According to DFT (r2SCAN), Sr3RuSb3 in Cmce, orthorhombic has a magnetic moment of 0.0 μB per atom. According to r2SCAN+rVV10, Cu5AlO3S in P-3m1, trigonal has a magnetic moment of 0.0 μB per atom. At the DFT (r2SCAN) level, SrAg5Bi3 in P-3, trigonal shows a magnetic moment of 0.0 μB per atom. At the DFT (r2SCAN) level, ScTa3N6 in C2 shows a magnetic moment of 0.0 μB per atom. According to r2SCAN+rVV10, Pt2GaSe5F in P21/m, monoclinic has a magnetic moment of 0.0 μB per atom. At the r2SCAN+rVV10 level, Be7C2N2 in P-4m2, tetragonal shows a magnetic moment of 0.0 μB per atom. According to DFT (r2SCAN), ScSbO4 in Cmmm, orthorhombic has a magnetic moment of 0.0 μB per atom. At the r2SCANh level, Ca2Ga2O5 in Ima2, orthorhombic shows a magnetic moment of 0.0 μB per atom. According to DFT (r2SCAN), NiGe3 in R-3m, rhombohedral has a magnetic moment of 0.0 μB per atom. According to r2SCAN+rVV10, Sn3NbTe5 in P312, trigonal has a magnetic moment of 0.0 μB per atom. According to DFT (r2SCAN), B2O2S in P1, triclinic has a magnetic moment of 0.0 μB per atom. According to r2SCAN+rVV10, HgReO3 in P-1, triclinic has a magnetic moment of 0.0 μB per atom. According to DFT (r2SCAN), GaHfN2 in R-3m has a magnetic moment of 0.0 μB per atom. According to DFT (r2SCAN), Ag2HfIrO5 in C2/m, monoclinic (remark: the magnetic order is undecided) has a magnetic moment of 0.0 μB per atom. According to DFT (r2SCAN), Ni4Si3 in Pmc21, orthorhombic has a magnetic moment of 0.0 μB per atom. At the DFT (r2SCAN) level, Pt2Al3Si in R3m, rhombohedral shows a magnetic moment of 0.0 μB per atom. According to DFT (r2SCAN), Be2AlPN4 in Pmn21 has a magnetic moment of 0.0 μB per atom. At the DFT (PBEsol) level, Co2PdS4 in Imma, orthorhombic shows a magnetic moment of 0.0 μB per atom. At the DFT (r2SCAN) level, SrLaCrRuO6 in P21 shows a magnetic moment of 0.0 μB per atom. According to DFT (r2SCAN), U3N5 in R-3m, rhombohedral has a magnetic moment of 0.4 μB per atom. At the DFT (r2SCAN) level, TiTaO3F3 in R3, rhombohedral shows a magnetic moment of 0.0 μB per atom. At the DFT (r2SCAN) level, LiTiO2 in Cm, monoclinic shows a magnetic moment of 0.0 μB per atom. At the DFT (r2SCAN) level, SrIr2O5 in Pbcm, orthorhombic (remark: the magnetic order is undecided) shows a magnetic moment of 0.1 μB per atom. At the r2SCAN+rVV10 level, FeSnSe3 in P-1, triclinic shows a magnetic moment of 0.0 μB per atom.